Computed values

Task: estimate the PBEsol result for cubic Al8 Fe3 Li2 Pd3 (space group Pm-3m).
Answer: theoretical density 5.75 g/cc and D(E_F) 0.40 per eV per atom

Task: estimate the r²SCAN result for LiCd2AuS4 (space group Cmmm).
Answer: theoretical density 5.81 g/cc, energy relative to competing phases 115 meV atom⁻¹ and cohesive energy 2.97 eV per atom

Q: What does r2SCAN+U give for CuB2O4 (space group I-42d)?
A: The stabilization energy of the best altermagnetic state over the best non-altermagnetic state is -0.1 meV per magnetic atom.

Q: What does r2SCANh give for marcasite-type NaO2?
A: The computed band gap E_g is 2.0 eV.

Q: What does r2SCAN+rVV10 give for monoclinic Cr2 S5 Y2 (space group P2/c)?
A: The formation enthalpy is -1.7 eV per atom.

Task: estimate the r²SCAN result for hexagonal O3 Si1 Zn1 (space group P63/mmc).
Answer: incompressibility 214 GPa
In experiments on O3 Si1 Zn1 (high-pressure P21/c clinopyroxene), the bulk modulus is 68 GPa (high-pressure phase, K0 referred to zero pressure).

Task: estimate the r²SCAN result for rhombohedral Cs1 H4 Li1 Mg1 (space group R3m).
Answer: formation enthalpy -0.3 eV per atom

Q: What does r2SCAN+U give for Cu4FeGa3Rh2O11 (space group P3m1)?
A: The formation enthalpy is -1.4 eV per atom.

Task: estimate the r²SCAN result for triclinic Ca1 Cd1 O3 Te1 V1 (space group P1).
Answer: theoretical density 4.36 g/cc, energy relative to competing phases 61 meV atom⁻¹ and cohesive energy 4.92 eV per atom

Q: What does r²SCAN give for NiZrWN4 (space group Pnma) (no spin)?
A: The formation enthalpy is -0.6 eV per atom.

Task: estimate the r2SCAN+U result for the (001) surface of alpha-MnMoO4-type CrVO4.
Answer: specific surface energy 0.9 J/m^2

Q: What does PBEsol+DMFT at 600 K with a fixed double counting give for trigonal In1 Mo2 Se6 V1 (space group P3m1) (double counting: fixed, bands: pbesol, kelvin: 600)?
A: The spectral weight on magnetic ions normalised to the total at the poorer edge of the DMFT energy gap, assigned 0 if there is no gap or a broad band sets it is 0.00 %.